Task: estimate the r²SCAN+rVV10 result for a surface O atom (bonded to 4 Zn; 1.7 Å below the adsorbate-free surface's top heavy atom) beside reacted B2H6 (rearranged) on wurtzite ZnO(10-10) fluorinated to 11.9 F/nm² (at a coverage of 0.75/nm²) (remark: the surface is metastable, as it has a lower form; other products may be lower).
Answer: O-Zn bond length (min) 1.90 Å and distance from O to its farthest bonded Zn neighbor 2.02 Å